orthorhombic As<sub>2</sub>F<sub>12</sub>MnO<sub>4</sub>S<sub>2</sub> (space group #43) by r2SCAN+U => shear modulus μ 6.2 GPa, Young modulus 15.7 GPa, Poisson's ratio 0.28, ρ 3.02 g/cm³, bulk modulus 9.7 GPa, universal elastic anisotropy index 1.7